1. clean W(110) surface, reaction Ta(NtBu)(NMe2)3 → C10H26N4Ta* + H* (by C-H scission; Ta(NtBu)(NMe2)3 = (tert-butylimido)tris(dimethylamido)tantalum) at a full inhibitor layer of aniline (bound by aniline → C6H6N* + ½ H2; 2.0 per nm²), 1.48 nm² slab cell, gas phase at 10 Pa: transition-state theory on optB88-vdW//r²SCAN+rVV10 (remark: not checked against measurements; with estimated vibrations) Arrhenius activation energy Ea with the adsorbed state as initial state, T = 250 °C 0.43 eV, log10(k/s⁻¹) from the adsorbed state at 250 °C 5.0, log10 of the backward rate constant (s⁻¹) at 250 °C 5.9, log10 of the reaction probability per surface collision at 250 °C -3.7
2. alpha-Ta, interstitial fluorine, at the global minimum of its migration energy profile: RPBE (remark: the same calculation in PBEsol missed its lab check) trace of the relaxation volume tensor 11.0 Å³
3. a-Ta₂O₅ with a surface OH coverage of 4.7 per nm², reaction O-H* + RuCpEt(CO)2 → O-RuEt(CO)2* + CpH (RuCpEt(CO)2 = dicarbonyl(cyclopentadienyl)(ethyl)ruthenium), 1.27 nm² slab cell, gas phase at 10 Pa: transition-state theory on HSE06-D3(BJ)//r²SCAN+rVV10 (remark: r2SCAN+rVV10 missed its lab check on sticking probabilities; one patch of a glass that a learned potential made; the slab has a lower form; with estimated vibrations) log10(k/s⁻¹) from the adsorbed state at 250 °C -1.3
4. amorphous indium gallium oxide with an atomic In:Ga ratio of 3:1, O atom (bonded to 3 In at 2.09 to 2.15 Å), pristine structure from quench run 1: HSE06 on r²SCAN geometries (remark: such values missed their lab check; a learned potential made the glass) ¹⁷O quadrupolar coupling constant C_Q 5.65 MHz
5. theta-TaN (space group P-6m2), In migration by the vacancy mechanism, path: the lowest for long-range travel within one plane, on Ta's site, paired with a vacancy of Ta: DFT-PBEsol (remark: a rival form or path lies close; not checked against measurements) energy barrier to migration with the cell volume changed hydrostatically by -1.5% 3.837 eV, energy barrier to migration with the cell volume changed hydrostatically by +1.5% 3.727 eV, hopping barrier for (001) biaxial strain of -2% 3.935 eV, hopping barrier for (001) biaxial strain of +2% 3.587 eV, diffusion barrier for the most favourable orientation under uniaxial [100] loading, strain -1% 3.698 eV, diffusion barrier for the most favourable orientation under uniaxial [100] loading, strain +1% 3.708 eV
6. wurtzite GaN alloyed with Mg and Nb at 33.3% and 16.7% of the cation sites, respectively, zero external stress, random alloy modelled by one Ga₂₄Mg₁₆Nb₈N₄₈ SQS: r²SCAN+rVV10 N effective coordination number 3.8, mean N bond length 1.983 Å
7. breakup of the free negative ion RhI(CO)₃⁻ into Rh(CO)₃⁻ and I fragments: ωB97M-V//ωB97X-D3(BJ) (remark: not checked against measurements) ΔE of dissociation at 0 K 2.15 eV
8. lone tungsten atom on a free-standing one-layer 1T-HfSe₂ membrane with one missing Se atom in the top face, where the adatom comes to rest after approaching the upper face: r²SCAN+rVV10 Bader partial charge of tungsten -0.12 e, m_Hirshfeld(W) 0.00 Bohr magnetons, M_tot 0 Bohr magnetons, minimum W–Se distance 2.47 Å, minimum W–Hf distance 2.75 Å
9. tetragonal P42/nmc ZrO₂ co-doped with La on 12.5% of cation sites and F on 6.25% of anion sites, zero external stress, random alloy modelled by one Zr₂₈La₄O₆₀F₄ SQS: r²SCAN+rVV10 (remark: not checked against measurements; the tetragonal cell is distorted, and is tetragonal only on average) minimum pseudocubic lattice parameter 5.181 Å, intermediate pseudo-cubic cell parameter 5.183 Å, largest pseudocubic lattice parameter 5.253 Å
10. HO₂⁻ oxidation of the germanium–hydrogen bond of Ge(GeH₃)₂F-H, a cluster representing germanium, in aqueous medium, multistep oxidation in 1 M etchant with 3 extra explicit solvent waters: ωB97M-V/SMD//B3LYP-D4 (remark: this method missed its lab check; probably too high, as this functional overestimates saddles with a long O-O bond) relative Gibbs energy of TS2 at 25 °C (forming H-O, breaking Ge-H and O-O, transferring H, separated reactants = 0) 108.0 kJ mol⁻¹
11. the reaction C2H4* → CH2CH* + H* on Al-terminated Al3Ti(110): harmonic transition-state theory on optB88-vdW//rev-vdW-DF2 (remark: the same calculation in rev-vdW-DF2 missed its lab check on barriers) log10(kf/s⁻¹) at 200 °C 5.0, log10(kf/s⁻¹) at 300 °C 6.4, log10(kf/s⁻¹) at 400 °C 7.5, log10 of the backward rate constant in site⁻¹ s⁻¹ at 300 °C and unit coverages 6.9, base-10 logarithm of the reactive sticking coefficient at 300 °C -6.2
12. gas-phase reaction OsCp2 + NH3 → OsCp(NH2) + CpH: CCSD(T)//PBE0-D3(BJ) (remark: not checked against measurements; the saddle lies below the separated products; the barrier from the reactants' complex may be much higher) HTS − ΣH(separated reactants) at 298 K, one step 219.2 kJ mol⁻¹
13. atomic H adsorbed on bare Al(111), coverage 0.91 per nm²: rev-vdW-DF2 (remark: the same calculation in r2SCAN+rVV10 missed its lab check) adsorption energy, defined as E(adsorbate/surface) − E(surface) − E(free adsorbate) -2.21 eV, E(adsorbate/surface) − E(surface) − ½E(H₂) 0.22 eV
14. water-induced Si–O bond scission in the SiGe-oxide model cluster Si(OH)₃-OGe(OH)₃ in aqueous media, 3 additional explicit water molecules, pure water, associative mechanism: r²SCAN-D4/SMD//B3LYP-D4 (remark: this method missed its lab check; the change with temperature is unreliable) log10(k_Eyring/s⁻¹) per bond at 80 °C in pure water 2.1, log10(k_Eyring/s⁻¹) per bond at 160 °C in pure water 1.9
15. gaseous MgCp(NCO), name: (cyclopentadienyl)(isocyanato)magnesium: ωB97X-D3(BJ) energy of zero-point vibrations 2.672 eV
16. the aqueous cleavage of the Si-O bond of Si(OSiH3)2Cl-OSiH3 (a cluster model of SiO2) by water (helped by H3PO4), 3 further explicit waters, etchant at 1 mol/L, associative path: r²SCAN-D4/SMD//B3LYP-D4 (remark: this method missed its lab check; the change with temperature is unreliable) log10 of the per-bond transition state theory rate in s⁻¹ at 80 °C in 1 M etchant 0.5, log10 of the per-bond transition state theory rate in s⁻¹ at 160 °C in 1 M etchant 0.6
17. amorphous In-Ga-Zn-O (In:Ga:Zn = 2:1:1), O atom (bonded to 2 In and 1 Zn at 1.89 to 2.12 Å), pristine structure from quench run 7: r²SCAN with semicore states (remark: such values missed their lab check; a learned potential made the glass) ¹⁷O quadrupolar coupling constant C_Q 4.06 MHz
18. bare α-Al2O3(0001), surface O atom (bonded to 2 Al, and to Si of the adsorbate; 0.4 Å above the adsorbate-free surface's top heavy atom) beside reacted SiMe3(OMe) (split into C3H9OSi (on Al and O) and CH3 (on Al)), coverage 0.73 per nm²: r²SCAN+rVV10 (remark: other products may be lower) shortest O–Al bond 1.94 Å, O-Al bond length (max) 2.02 Å, O–Si bond length to the adsorbate 1.67 Å
19. SiH₂I₂* on Si-terminated NbSi₂(101̄2): optB88-vdW//rev-vdW-DF2 (remark: the same calculation in rev-vdW-DF2 missed its lab check; an adsorbate has partly split; some starts fell apart, so it may be short-lived) energy of adsorption (negative = exothermic) -1.50 eV, ΔEf (vs. HI(g), SiH₄(g), H₂(g)) -2.87 eV
20. an adatom of Li on free-standing monolayer 2H-MoSe2: DFT-HSE06 (remark: such values missed their lab check) (+/0) donor level above the valence band 1.42 eV, (+/0) donor level below the conduction band 0.55 eV, defect level ε(+1/0) with respect to the vacuum level -4.30 eV
21. O-precovered Ru(0001) (0.25 ML, hcp hollows, 2×2 overlayer), reaction MeOH → OMe* + H* (dissociative adsorption), 1.01 nm² surface cell: r²SCAN+rVV10 transition-state interatomic distance of the H–O bond broken in the reaction 1.48 Å, lower bound on the imaginary mode frequency at the first-order saddle point 97 cm-1
22. amorphous SiBCN network in which 8% of the atoms are hydrogen (simulation cell Si₂₈B₂₄N₅₄C₈H₁₀), reaction B-N + HF → B-F + H-N of one molecule with one B-N bond, a single typical 1.43 Å bond between the attacked B (bound to 3 N) and the leaving N (bound to 3 B, angles to the bond 111° and 123°): r²SCAN+rVV10 (remark: the glass is a bond-switching model; this glass's gap and easiest reactions may be those of defects) computed supercell bandgap at the Γ point prior to insertion of the molecule 2.67 eV, computed reactant-state energy gap of the cell at the Gamma point (molecule alongside) 2.67 eV
23. clean Co(0001) surface, band of the antisymmetric C-H stretch of CH2 bonded to C and S (mixed with the antisymmetric C-H stretch of CH3 bonded to C; one mode per cell) at the reacting site after the step EtSH → SEt* + H* (EtSH dissociates at a bond to H), cell area 0.8 nm²: r²SCAN+rVV10 (remark: not checked against measurements; the product may have lower forms) IR intensity per cell from the dynamic dipole normal to the surface 1.1 km/mol
24. the Si adatom on Si-terminated C54 TiSi2(111), top atoms shifted to the lowest form found in the cut's own cell, with a the shortest axis and c the longest: DFT-PBEsol (remark: the same calculation in r2SCAN missed its lab check on pure metals' adatoms; a lower path may exist; the path runs obliquely to this direction) Em∥, migration barrier in the [1̄10] direction 0.76 eV, activation energy for diffusion along [1̄10] (formation + migration), stoichiometric crystal at 300 °C 1.29 eV, migration energy barrier transverse to [1̄10] 0.98 eV, Q⊥ (E_f + Em) for diffusion perpendicular to [1̄10], stoichiometric crystal at 300 °C 1.52 eV